DFT results

Formula  System  Theory  Remark  Result
non-crystalline TaTiGeHfO$_x$ (Ta:Ti:Ge:Hf = 67:13:12:8)  -  r²SCAN+rVV10  a learned potential made the glass  average Born effective charge of Ge 4.11 e; average Born effective charge of Hf 5.27 e; average Born effective charge of O -2.43 e; average Born effective charge of Ta 6.12 e; average Born effective charge of Ti 4.94 e
non-crystalline TaSiHfO$_x$ (Ta:Si:Hf = 56:29:15)  -  DFT (r2SCAN)  a learned potential made the glass  static dielectric constant 11.624
amorphous Zr86Ba14 oxide  -  r²SCAN+rVV10  a learned potential made the glass  harmonic c$_V$ at 100 K 0.178 kJ/(kg K); harmonic c$_V$ at 150 K 0.271 kJ/(kg K); harmonic c$_V$ at 200 K 0.343 kJ/(kg K); harmonic c$_V$ at 250 K 0.395 kJ/(kg K); harmonic c$_V$ at 300 K 0.432 kJ/(kg K); harmonic c$_V$ at 400 K 0.479 kJ/(kg K)
non-crystalline As–Se–S (33 at.% As, 43 at.% Se and 24 at.% S)  -  r²SCAN+rVV10  a learned potential made the glass; its conductivities tend to be high  minimum thermal conductivity at 300 K (Cahill-Pohl model) 0.26 W m⁻¹ K⁻¹; Cahill minimum lattice thermal conductivity κ$_{min}$ at high temperature 0.27 W m⁻¹ K⁻¹; longitudinal sound velocity 2.18 km s⁻¹; transverse sound velocity v$_t$ 1.13 km s⁻¹
amorphous La59Hf41 oxynitride with 28% N  -  r²SCAN+rVV10  a learned potential made the glass  minimum thermal conductivity at 300 K (Cahill-Pohl model) 0.74 W m⁻¹ K⁻¹; Cahill minimum lattice thermal conductivity κ$_{min}$ at high temperature 0.79 W m⁻¹ K⁻¹; longitudinal sound velocity 4.42 km s⁻¹; transverse sound velocity v$_t$ 2.27 km s⁻¹
non-crystalline Ge–As–Te–S (28 at.% Ge, 27 at.% As, 26 at.% Te and 19 at.% S)  -  r²SCAN+rVV10  a learned potential made the glass  harmonic c$_V$ at 500 K 0.305 kJ/(kg K); harmonic c$_V$ at 600 K 0.307 kJ/(kg K)
non-crystalline AlSiMgSrO$_x$ (Al:Si:Mg:Sr = 41:26:19:14)  -  r²SCAN+rVV10  a learned potential made the glass  harmonic c$_V$ at 100 K 0.252 kJ/(kg K); harmonic c$_V$ at 150 K 0.397 kJ/(kg K); harmonic c$_V$ at 200 K 0.518 kJ/(kg K); harmonic c$_V$ at 250 K 0.616 kJ/(kg K); harmonic c$_V$ at 300 K 0.693 kJ/(kg K); harmonic c$_V$ at 400 K 0.803 kJ/(kg K)
non-crystalline Si-Mg-O-N (cation ratio Si:Mg = 53:47, N/(N+O) = 0.41)  -  r²SCAN+rVV10  a learned potential made the glass  average Born effective charge of Mg 2.05 e; average Born effective charge of N -2.22 e; average Born effective charge of O -1.89 e; average Born effective charge of Si 3.03 e
amorphous Si78Mg22 oxide  -  DFT (r2SCAN)  a learned potential made the glass  E$_{form}$ -2.897 eV atom⁻¹
non-crystalline SiNO (atomic ratio Si:N:O = 40:40:20)  carbon replacing oxygen, site average  hybrid DFT (HSE06)  this method failed its lab check in oxides; a learned potential made the glass  effective on-site correlation energy U at charge +1 0.90 eV; effective on-site correlation energy U at charge 0 0.67 eV; effective on-site correlation energy U at charge -1 0.89 eV
non-crystalline Si$_7$H (density 2.4 g/cm³)  -  r²SCAN+rVV10  a learned potential made the glass; this method failed its lab check; its conductivities tend to be low  κ$_{AF}$ at 300 K 0.708 W m⁻¹ K⁻¹; thermal diffusivity at 300 K 0.392 mm²/s
non-crystalline Si–As–Se (25 at.% Si, 5 at.% As and 70 at.% Se)  -  r²SCAN+rVV10  a learned potential made the glass  harmonic c$_V$ at 500 K 0.363 kJ/(kg K); harmonic c$_V$ at 600 K 0.367 kJ/(kg K)
non-crystalline titanium hafnium oxide (Ti$_{0.63}$Hf$_{0.37}$O$_2$)  -  r²SCAN+rVV10  a learned potential made the glass; this method failed its lab check; its conductivities tend to be low  vibrational thermal conductivity at 600 K in the Allen–Feldman model 1.16 W m⁻¹ K⁻¹
non-crystalline AlHfO (atomic ratio Al:Hf:O = 25:12.5:62.5)  interstitial fluorine, site average  hybrid DFT (HSE06)  this method failed its lab check; a learned potential made the glass  (-/0) thermodynamic transition level above the valence band edge 1.10 eV; (-/0) thermodynamic transition level below the conduction band edge 4.63 eV
non-crystalline Si$_{0.708}$N$_{0.292}$:H (35 at.% H, density 1.956 g/cm³)  -  r²SCAN+rVV10  a learned potential made the glass  elastic modulus (E) 64.729 GPa; bond length averaged over all bonds 2.028 Å; E$_{form}$ -0.246 eV atom⁻¹; mean normal stress (positive in compression) 0.203 GPa
amorphous Si80La20 oxide  -  a learned potential  -  mass density (ρ) 3.035 g cm⁻³; atomic number density 65.717 atoms/nm³; mean coordination of the cations 4.521